Formula & Symmetry & Case & Functional & Energy difference ΔE with respect to the unstrained lattice [meV per atom] & Mean in-plane stress (negative in compression) [GPa] \\
\hline
CH$_{3}$N$_{3}$O$_{2}$Se & P-1, No. 2 & -0.8% biaxial strain parallel to (010) & rVV10 & 0.133 & -0.229 \\